Calculated properties

HSE06 hybrid DFT gives Ba1 Cu1 F7 In1 (No. 15) (remark: without scattering by spins) a 300 K lattice thermal conductivity (LTC) along a from the Peierls–Boltzmann equation using HSE06 of 1.58 W m-1 K-1, a lattice thermal conductivity κ_b at 300 K from HSE06 BTE calculations of 1.34 W m-1 K-1, a lattice part of the thermal conductivity parallel to c at 300 K (Boltzmann transport theory, HSE06 hybrid DFT) of 1.48 W m-1 K-1, an average lattice thermal conductivity without isotope scattering at 300 K from the Boltzmann transport equation using HSE06 of 1.30 W m-1 K-1 and a maximum directional lattice thermal conductivity κ_lat at T = 300 K (BTE with HSE06 force constants) of 1.72 W m-1 K-1. HSE06 hybrid DFT gives Gd6 Mn1 Po2 (No. 189) (remark: without scattering by electrons or spins, k-mesh untested; metallic, and in good metals electrons carry most of the heat; the lattice part leaves out scattering by electrons, so may be too high) a 300 K lattice thermal conductivity (LTC) along a from the Peierls–Boltzmann equation using HSE06 of 1.02 W m-1 K-1, a lattice thermal conductivity κ_b at 300 K from HSE06 BTE calculations of 1.02 W m-1 K-1, a lattice part of the thermal conductivity parallel to c at 300 K (Boltzmann transport theory, HSE06 hybrid DFT) of 1.34 W m-1 K-1, an average lattice thermal conductivity without isotope scattering at 300 K from the Boltzmann transport equation using HSE06 of 1.13 W m-1 K-1 and a maximum directional lattice thermal conductivity κ_lat at T = 300 K (BTE with HSE06 force constants) of 1.34 W m-1 K-1. HSE06 hybrid DFT gives DyPaO4 (P4/mmm) a 300 K lattice thermal conductivity (LTC) along a from the Peierls–Boltzmann equation using HSE06 of 11.04 W m-1 K-1, a lattice thermal conductivity κ_b at 300 K from HSE06 BTE calculations of 11.04 W m-1 K-1, a lattice part of the thermal conductivity parallel to c at 300 K (Boltzmann transport theory, HSE06 hybrid DFT) of 8.84 W m-1 K-1, a phonon MFP at 50% of cumulative κ_L at 300 K from the HSE06 Boltzmann transport equation of 11.0 nm, an average lattice thermal conductivity without isotope scattering at 300 K from the Boltzmann transport equation using HSE06 of 10.32 W m-1 K-1 and a four-phonon scattering fraction for heat-carrying phonons at 300 K (BTE, HSE06) of 4.1 %. HSE06 hybrid DFT gives Cr2 Mg1 O4 (No. 227) (remark: without scattering by spins) a 300 K lattice thermal conductivity (LTC) along a from the Peierls–Boltzmann equation using HSE06 of 60.43 W m-1 K-1, a lattice thermal conductivity κ_b at 300 K from HSE06 BTE calculations of 60.43 W m-1 K-1, a lattice part of the thermal conductivity parallel to c at 300 K (Boltzmann transport theory, HSE06 hybrid DFT) of 60.43 W m-1 K-1, an average lattice thermal conductivity without isotope scattering at 300 K from the Boltzmann transport equation using HSE06 of 61.61 W m-1 K-1 and a maximum directional lattice thermal conductivity κ_lat at T = 300 K (BTE with HSE06 force constants) of 60.43 W m-1 K-1. HSE06 hybrid DFT gives MnGa2O4 (Fd-3m) (remark: without scattering by spins) a 300 K lattice thermal conductivity (LTC) along a from the Peierls–Boltzmann equation using HSE06 of 16.38 W m-1 K-1, a lattice thermal conductivity κ_b at 300 K from HSE06 BTE calculations of 16.38 W m-1 K-1, a lattice part of the thermal conductivity parallel to c at 300 K (Boltzmann transport theory, HSE06 hybrid DFT) of 16.38 W m-1 K-1, an average lattice thermal conductivity without isotope scattering at 300 K from the Boltzmann transport equation using HSE06 of 16.48 W m-1 K-1 and a maximum directional lattice thermal conductivity κ_lat at T = 300 K (BTE with HSE06 force constants) of 16.38 W m-1 K-1. HSE06 hybrid DFT predicts that Lu2 S3 (No. 167) has a 300 K lattice thermal conductivity (LTC) along a from the Peierls–Boltzmann equation using HSE06 of 5.84 W m-1 K-1, a lattice thermal conductivity κ_b at 300 K from HSE06 BTE calculations of 5.84 W m-1 K-1, a lattice part of the thermal conductivity parallel to c at 300 K (Boltzmann transport theory, HSE06 hybrid DFT) of 7.31 W m-1 K-1, a phonon MFP at 50% of cumulative κ_L at 300 K from the HSE06 Boltzmann transport equation of 117.1 nm, an average lattice thermal conductivity without isotope scattering at 300 K from the Boltzmann transport equation using HSE06 of 6.34 W m-1 K-1 and a four-phonon scattering fraction for heat-carrying phonons at 300 K (BTE, HSE06) of 6.2 %. HSE06 hybrid DFT gives O12 U1 Y6 (No. 148) a 300 K lattice thermal conductivity (LTC) along a from the Peierls–Boltzmann equation using HSE06 of 4.40 W m-1 K-1, a lattice thermal conductivity κ_b at 300 K from HSE06 BTE calculations of 4.40 W m-1 K-1, a lattice part of the thermal conductivity parallel to c at 300 K (Boltzmann transport theory, HSE06 hybrid DFT) of 5.47 W m-1 K-1, a phonon MFP at 50% of cumulative κ_L at 300 K from the HSE06 Boltzmann transport equation of 44.9 nm, an average lattice thermal conductivity without isotope scattering at 300 K from the Boltzmann transport equation using HSE06 of 4.76 W m-1 K-1 and a four-phonon scattering fraction for heat-carrying phonons at 300 K (BTE, HSE06) of 13.0 %. HSE06 hybrid DFT predicts that weberite Ca2Sb2O7 has a 300 K lattice thermal conductivity (LTC) along a from the Peierls–Boltzmann equation using HSE06 of 2.75 W m-1 K-1, a lattice thermal conductivity κ_b at 300 K from HSE06 BTE calculations of 3.28 W m-1 K-1, a lattice part of the thermal conductivity parallel to c at 300 K (Boltzmann transport theory, HSE06 hybrid DFT) of 2.41 W m-1 K-1, a phonon MFP at 50% of cumulative κ_L at 300 K from the HSE06 Boltzmann transport equation of 12.7 nm, an average lattice thermal conductivity without isotope scattering at 300 K from the Boltzmann transport equation using HSE06 of 2.82 W m-1 K-1 and a four-phonon scattering fraction for heat-carrying phonons at 300 K (BTE, HSE06) of 24.0 %.